Computed values

amorphous indium gallium zinc oxide with an atomic ratio of In:Ga:Zn = 3:1:1, In atom (neighbours O at 2.09, 2.12, 2.17, 2.24 and 2.25 Å; nearest metal Ga at 2.97 Å; 6.62 Å from the defect) at an O vacancy holding one H (charge 0; as H on metal; the missing O was bonded to 2 In and 2 Zn; nearest metals Zn at 1.9 Å, In at 2.3 Å, In at 2.3 Å, Zn at 2.5 Å and Zn at 3.1 Å) / HSE06 on r2SCAN geometries (remark: a learned potential made the glass; it may ionize in a larger cell; this form is never the stable one in HSE06) / s-like net spin within the atom's PAW radius: 0.003 electrons / l = 1 projected spin population in the atom's PAW augmentation sphere: 0.001 electrons / d-projected spin population within the atomic PAW sphere: 0.000 electrons
Ga-Zn-O in the amorphous phase (Ga:Zn at. ratio 1:1), O atom (neighbours Ga at 1.79 Å (which has 4 O), Zn at 1.96 Å (4 O), Zn at 1.98 Å (3 O); 2.68 Å from the defect) at an O vacancy holding one H (charge 0; as H on metal; the missing O was bonded to 1 Ga and 3 Zn; nearest metals Zn at 1.9 Å, Zn at 2.1 Å, Ga at 2.1 Å, Zn at 3.0 Å and Ga at 3.3 Å) / LAK on r2SCAN geometries (remark: a learned potential made the glass; the structure isn't a minimum in HSE06; it may ionize in a larger cell; this form is never the stable one in HSE06) / s-like net spin within the atom's PAW radius: 0.004 electrons / l = 1 projected spin population in the atom's PAW augmentation sphere: 0.021 electrons
amorphous indium gallium zinc oxide with an atomic ratio of In:Ga:Zn = 1:1:2, Zn atom (neighbours O at 1.96 and 2.01 Å; H at 1.63 Å; nearest metal Zn at 2.64 Å; 1.63 Å from the defect) at an O vacancy with one H 2.1 Å away (charge 0; as H on metal; the missing O was bonded to 1 In, 1 Ga and 2 Zn; the metals nearest to the vacant site are Zn at 1.6 Å, Zn at 1.9 Å, In at 2.2 Å, Ga at 3.0 Å and Ga at 3.5 Å) / LAK on r2SCAN geometries (remark: a learned potential made the glass; it may ionize in a larger cell; this form is never the stable one in HSE06) / s-like net spin within the atom's PAW radius: 0.040 electrons / l = 1 projected spin population in the atom's PAW augmentation sphere: 0.066 electrons / d-projected spin population within the atomic PAW sphere: 0.005 electrons
amorphous-phase InGaZnO4, In atom (neighbours O at 2.08, 2.12, 2.15 and 2.16 Å; nearest metal Zn at 3.12 Å; 2.91 Å from the defect) with the most spin in its sphere at an O vacancy holding one H (charge 0; as H on metal; the missing O was bonded to 3 In; nearest metals In at 2.0 Å, In at 2.2 Å, In at 2.3 Å, Zn at 3.1 Å and In at 3.1 Å) / HSE06 on r2SCAN geometries (remark: a learned potential made the glass; the structure isn't a minimum in HSE06; it may ionize in a larger cell; this form is never the stable one in HSE06) / s-like net spin within the atom's PAW radius: 0.090 electrons / l = 1 projected spin population in the atom's PAW augmentation sphere: 0.064 electrons / d-projected spin population within the atomic PAW sphere: 0.009 electrons
Ga-Zn-O in the amorphous phase (Ga:Zn at. ratio 2:1), Ga atom (neighbours O at 1.83, 1.86, 1.87 and 1.88 Å; nearest metal Zn at 3.02 Å; 4.62 Å from the defect) at an O vacancy (charge +1; the missing O was bonded to 2 Ga and 1 Zn; nearest metals Ga at 1.9 Å, Zn at 2.5 Å, Zn at 2.9 Å, Ga at 3.2 Å and Ga at 3.5 Å) / LAK on r2SCAN geometries (remark: a learned potential made the glass; this form is never the stable one in HSE06) / s-like net spin within the atom's PAW radius: 0.012 electrons / l = 1 projected spin population in the atom's PAW augmentation sphere: 0.011 electrons / d-projected spin population within the atomic PAW sphere: 0.001 electrons
amorphous indium gallium zinc oxide with an atomic ratio of In:Ga:Zn = 2:3:1, O atom (neighbours Ga at 1.85 Å (which has 4 O), Ga at 1.85 Å (5 O), In at 2.12 Å (3 O); 4.66 Å from the defect) at an O vacancy holding one H (charge 0; as H on metal; the missing O was bonded to 1 In and 2 Ga; nearest metals Ga at 1.8 Å, Ga at 2.0 Å, In at 2.5 Å, In at 2.6 Å and Ga at 3.5 Å) / HSE06 on r2SCAN geometries (remark: a learned potential made the glass; it may ionize in a larger cell; this form is never the stable one in HSE06) / s-like net spin within the atom's PAW radius: 0.011 electrons / l = 1 projected spin population in the atom's PAW augmentation sphere: 0.042 electrons
amorphous indium gallium zinc oxide with an atomic ratio of In:Ga:Zn = 4:2:3, O atom (neighbours Ga at 1.87 Å (which has 4 O), Ga at 1.88 Å (2 O), Zn at 1.98 Å (4 O); 2.81 Å from the defect) at an O vacancy with one H 2.8 Å away (charge 0; as H on metal; the missing O was bonded to 2 In and 1 Ga; the metals nearest to the vacant site are Ga at 1.8 Å, Ga at 2.3 Å, In at 2.4 Å, Zn at 2.5 Å and In at 2.9 Å) / HSE06 on r2SCAN geometries (remark: a learned potential made the glass; it may ionize in a larger cell; this form is never the stable one in HSE06) / s-like net spin within the atom's PAW radius: 0.006 electrons / l = 1 projected spin population in the atom's PAW augmentation sphere: 0.041 electrons
amorphous indium gallium zinc oxide with an atomic ratio of In:Ga:Zn = 4:1:1, In atom (neighbours O at 2.04, 2.07, 2.13 and 2.15 Å; nearest metal Zn at 3.14 Å; 2.51 Å from the defect) at an O vacancy with one H 4.2 Å away (charge 0; as H on metal; the missing O was bonded to 1 In and 2 Ga; the metals nearest to the vacant site are In at 1.9 Å, Zn at 2.0 Å, In at 2.4 Å, In at 2.5 Å and Ga at 3.4 Å) / HSE06 on r2SCAN geometries (remark: a learned potential made the glass; the structure isn't a minimum in HSE06; this form is never the stable one in HSE06) / s-like net spin within the atom's PAW radius: -0.001 electrons / l = 1 projected spin population in the atom's PAW augmentation sphere: 0.000 electrons / d-projected spin population within the atomic PAW sphere: 0.004 electrons
amorphous indium gallium zinc oxide with an atomic ratio of In:Ga:Zn = 2:1:3, H atom (neighbours Zn at 1.62 Å (which has 3 O), In at 1.84 Å (4 O); nearest O at 2.44 and 2.70 Å) at an O vacancy with one H 2.9 Å away (charge 0; as H on metal; the missing O was bonded to 3 In; the metals nearest to the vacant site are In at 2.1 Å, In at 2.5 Å, In at 2.6 Å, Ga at 2.7 Å and Ga at 3.1 Å) / LAK on r2SCAN geometries (remark: a learned potential made the glass; the structure isn't a minimum in HSE06; it may ionize in a larger cell; this form is never the stable one in HSE06) / s-like net spin within the atom's PAW radius: 0.008 electrons
In-Zn-O in the amorphous phase (In:Zn at. ratio 1:1), H atom (neighbours Zn at 1.61 Å (which has 3 O), Zn at 1.66 Å (2 O); nearest O at 2.77 and 2.81 Å) at an O vacancy holding one H (charge 0; as H on metal; the missing O was bonded to 1 In and 2 Zn; nearest metals Zn at 1.8 Å, Zn at 1.9 Å, In at 2.7 Å, Zn at 3.2 Å and Zn at 3.7 Å) / LAK on r2SCAN geometries (remark: a learned potential made the glass; this form is never the stable one in HSE06) / s-like net spin within the atom's PAW radius: 0.008 electrons
In-Ga-O in the amorphous phase (In:Ga at. ratio 1:5), O atom (neighbours Ga at 1.78 Å (which has 3 O), In at 2.05 Å (5 O), In at 2.14 Å (6 O); 3.09 Å from the defect) at an O vacancy (charge +1; the missing O was bonded to 3 Ga; nearest metals Ga at 1.9 Å, Ga at 2.0 Å, Ga at 2.4 Å, Ga at 2.9 Å and In at 3.7 Å) / HSE06 on r2SCAN geometries (remark: a learned potential made the glass; this form is never the stable one in HSE06) / s-like net spin within the atom's PAW radius: 0.003 electrons / l = 1 projected spin population in the atom's PAW augmentation sphere: 0.039 electrons
amorphous indium gallium zinc oxide with an atomic ratio of In:Ga:Zn = 1:3:6, O atom (neighbours Ga at 1.84 Å (which has 4 O), Ga at 1.88 Å (3 O), Zn at 1.97 Å (4 O); 3.0 Å from the defect) at an O vacancy holding one H (charge 0; as H on metal; the missing O was bonded to 1 Ga and 3 Zn; nearest metals Zn at 1.6 Å, Ga at 1.8 Å, Zn at 2.2 Å, Zn at 2.7 Å and Zn at 3.5 Å) / r2SCAN (remark: a learned potential made the glass; this form is never the stable one in HSE06) / s-like net spin within the atom's PAW radius: 0.004 electrons / l = 1 projected spin population in the atom's PAW augmentation sphere: 0.037 electrons
amorphous Ga-Zn oxide (Ga:Zn = 5:1), Ga atom (neighbours O at 1.84, 1.84 and 1.87 Å; nearest metal Ga at 2.69 Å; 3.18 Å from the defect) with the most spin in its sphere at an O vacancy holding one H (charge 0; as H on metal; the missing O was bonded to 3 Ga; nearest metals Ga at 1.5 Å, Ga at 2.9 Å, Ga at 3.1 Å, Ga at 3.2 Å and Ga at 3.3 Å) / HSE06 on r2SCAN geometries (remark: a learned potential made the glass; this form is never the stable one in HSE06) / s-like net spin within the atom's PAW radius: 0.087 electrons / l = 1 projected spin population in the atom's PAW augmentation sphere: 0.104 electrons / d-projected spin population within the atomic PAW sphere: 0.021 electrons
amorphous indium gallium zinc oxide with an atomic ratio of In:Ga:Zn = 2:1:2, Zn atom (neighbours O at 1.92, 1.95 and 2.00 Å; H at 1.64 Å; nearest metal Zn at 2.73 Å; 1.64 Å from the defect) at an O vacancy holding one H (charge 0; as H on metal; the missing O was bonded to 1 In and 3 Zn; nearest metals Zn at 1.8 Å, Zn at 2.3 Å, Zn at 2.3 Å, In at 3.1 Å and Zn at 3.6 Å) / r2SCAN (remark: a learned potential made the glass; this form is never the stable one in HSE06) / s-like net spin within the atom's PAW radius: 0.005 electrons / l = 1 projected spin population in the atom's PAW augmentation sphere: 0.006 electrons / d-projected spin population within the atomic PAW sphere: 0.006 electrons
In-Zn-O in the amorphous phase (In:Zn at. ratio 5:1), In atom (neighbours O at 2.15, 2.21, 2.21, 2.25, 2.28 and 2.32 Å; nearest metal Zn at 3.23 Å; 6.36 Å from the defect) at an O vacancy holding one H (charge 0; as H on metal; the missing O was bonded to 4 In; nearest metals In at 1.8 Å, In at 2.4 Å, In at 2.7 Å, In at 2.7 Å and Zn at 3.4 Å) / r2SCAN (remark: a learned potential made the glass; it may ionize in a larger cell; this form is never the stable one in HSE06) / s-like net spin within the atom's PAW radius: 0.002 electrons / l = 1 projected spin population in the atom's PAW augmentation sphere: 0.001 electrons / d-projected spin population within the atomic PAW sphere: 0.000 electrons
amorphous indium gallium zinc oxide with an atomic ratio of In:Ga:Zn = 5:1:6, O atom (neighbours Zn at 1.91 Å (which has 3 O), In at 2.14 Å (6 O), In at 2.20 Å (6 O); 2.99 Å from the defect) at an O vacancy holding one H (charge 0; as H on metal; the missing O was bonded to 1 In, 1 Ga and 1 Zn; nearest metals Zn at 1.7 Å, Ga at 1.8 Å, In at 2.3 Å, Zn at 3.4 Å and Zn at 3.5 Å) / LAK on r2SCAN geometries (remark: a learned potential made the glass; it may ionize in a larger cell; this form is never the stable one in HSE06) / s-like net spin within the atom's PAW radius: 0.006 electrons / l = 1 projected spin population in the atom's PAW augmentation sphere: 0.063 electrons